Relaxed structures from a DFT study of these cases:
- Zr in place of one Si atom in the top plane of the Si/Ti-terminated Ti5Si3(0001) surface
- Zr in place of one Si atom 2.6 Å below the Si/Ti-terminated Ti5Si3(0001) surface
- Zr in place of one Si atom 5.1 Å below the Si/Ti-terminated Ti5Si3(0001) surface

They can include metastable forms, forms that only their symmetry keeps from distorting, and reference structures, such as a clean host or a free molecule. Many lattices were held, and may come from another functional. Learned potentials proposed many of the starting structures, and made any amorphous part.

A slab (17 Si, 28 Ti and 1 Zr atoms), relaxed in rev-vdW-DF2 with the first 16 atoms held:
46
Lattice="7.4436 0 0 -3.7218 6.4463 0 0 0 26.3" pbc="T T F"
Si 2.915 0 5.5
Ti 5.585 0 5.5
Ti 0.929 1.609 5.5
Si -1.458 2.524 5.5
Si 2.264 3.922 5.5
Ti -2.793 4.837 5.5
Ti 3.722 2.149 6.776
Ti 0 4.298 6.776
Ti 1.858 0 8.052
Si 4.529 0 8.052
Ti -0.929 1.609 8.052
Si 1.458 2.524 8.052
Si -2.264 3.922 8.052
Ti 2.793 4.837 8.052
Ti 3.722 2.149 9.328
Ti 0 4.298 9.328
Si 2.922 0 10.602
Ti 5.6 0.001 10.602
Ti 0.921 1.597 10.602
Si -1.462 2.532 10.605
Si 2.261 3.916 10.602
Ti -2.799 4.847 10.597
Ti 3.721 2.148 11.875
Ti 0.002 4.298 11.875
Ti 1.846 0.002 13.146
Si -2.263 3.921 13.147
Ti 2.797 4.849 13.146
Si 4.52 0 13.157
Ti -0.926 1.604 13.157
Si 1.462 2.532 13.157
Ti 3.739 2.155 14.432
Ti -0.013 4.286 14.432
Si 2.953 0.001 15.672
Ti 5.627 0.004 15.68
Ti 0.905 1.576 15.68
Si 2.245 3.89 15.672
Si -1.482 2.567 15.764
Ti -2.794 4.84 15.756
Ti 3.729 2.138 17.126
Ti 0.006 4.286 17.126
Ti 1.816 0.003 18.044
Ti -0.883 1.531 18.049
Ti 2.813 4.875 18.044
Si 1.467 2.513 18.295
Si 0.813 6.432 18.295
Zr -2.216 3.841 18.775

A slab (17 Si, 28 Ti and 1 Zr atoms), relaxed in rev-vdW-DF2 with the first 16 atoms held:
46
Lattice="7.4436 0 0 -3.7218 6.4463 0 0 0 26.3" pbc="T T F"
Si 2.915 0 5.5
Ti 5.585 0 5.5
Ti 0.929 1.609 5.5
Si -1.458 2.524 5.5
Si 2.264 3.922 5.5
Ti -2.793 4.837 5.5
Ti 3.722 2.149 6.776
Ti 0 4.298 6.776
Ti 1.858 0 8.052
Si 4.529 0 8.052
Ti -0.929 1.609 8.052
Si 1.458 2.524 8.052
Si -2.264 3.922 8.052
Ti 2.793 4.837 8.052
Ti 3.722 2.149 9.328
Ti 0 4.298 9.328
Si 2.919 0 10.593
Ti 5.585 0 10.632
Ti 0.917 1.597 10.587
Si 5.981 2.531 10.61
Si 2.259 3.915 10.61
Ti 4.639 4.848 10.588
Ti 3.723 2.139 11.874
Ti 0.001 4.306 11.874
Si 1.454 2.52 13.136
Si 5.176 3.925 13.138
Ti -1.934 6.445 13.093
Ti 6.508 1.612 13.159
Ti 2.786 4.833 13.16
Si 0.774 6.445 13.23
Ti 3.723 2.221 14.429
Ti 0.002 4.223 14.43
Ti 0.888 1.572 15.73
Si 5.952 2.566 15.74
Si 2.23 3.876 15.743
Ti 4.61 4.871 15.733
Zr -0.558 6.444 15.763
Ti 2.146 6.444 15.752
Ti 3.718 2.252 17.242
Ti -0.007 4.19 17.242
Ti 6.487 1.619 18.137
Ti 2.764 4.82 18.14
Ti -1.912 6.443 18.197
Si 0.784 6.443 18.23
Si 1.425 2.475 18.403
Si 5.147 3.966 18.407

A slab (17 Si, 28 Ti and 1 Zr atoms), relaxed in rev-vdW-DF2 with the first 16 atoms held:
46
Lattice="7.4436 0 0 -3.7218 6.4463 0 0 0 26.3" pbc="T T F"
Si 2.915 0 5.5
Ti 5.585 0 5.5
Ti 0.929 1.609 5.5
Si -1.458 2.524 5.5
Si 2.264 3.922 5.5
Ti -2.793 4.837 5.5
Ti 3.722 2.149 6.776
Ti 0 4.298 6.776
Ti 1.858 0 8.052
Si 4.529 0 8.052
Ti -0.929 1.609 8.052
Si 1.458 2.524 8.052
Si -2.264 3.922 8.052
Ti 2.793 4.837 8.052
Ti 3.722 2.149 9.328
Ti 0 4.298 9.328
Ti -2.83 4.902 10.521
Si 2.914 0.001 10.598
Ti 5.584 0.006 10.604
Ti 0.924 1.613 10.604
Si 2.264 3.923 10.599
Si -1.479 2.561 10.698
Ti 3.665 2.104 11.88
Ti 0.067 4.324 11.88
Ti 1.833 0.027 13.21
Si 4.504 0.003 13.198
Ti -0.824 1.427 13.214
Si 1.467 2.547 13.198
Zr -2.2 3.81 13.22
Ti 2.782 4.872 13.21
Ti 3.663 2.096 14.526
Ti 0.074 4.322 14.526
Si -1.485 2.571 15.693
Ti 0.923 1.593 15.776
Si 2.252 3.893 15.808
Si -0.777 6.442 15.808
Ti 1.88 6.443 15.776
Ti -2.832 4.904 15.889
Ti 3.726 2.151 17.253
Ti -0.005 4.294 17.253
Ti -0.942 1.63 18.105
Ti 2.786 4.815 18.188
Ti -1.842 6.44 18.188
Si 4.571 0.002 18.366
Si 1.433 2.489 18.366
Si -2.274 3.938 18.418
